DFT results

clean W(110) surface versus an a-SiO2 surface with 4.1 OH groups per nm², initial uptake of WCl5 with no inhibitor, precursor at 10 Pa
functional: transition-state theory on r2SCAN+rVV10 (no better than guessing on published processes)
remark: this method missed its lab check on sticking probabilities; first steps on ideal surfaces, not a film's selectivity; one patch of a glass that a learned potential made; the slab has a lower form; this approach missed its lab check on selectivity; uptake on W(110) may be too high
decadic logarithm of the uptake rate ratio r(W(110))/r(SiO2) at 250 °C: 0.1
decadic logarithm of the uptake rate ratio r(W(110))/r(SiO2) at 400 °C: 0.7
decadic logarithm of the uptake rate ratio r(W(110))/r(SiO2) at 550 °C: 1.2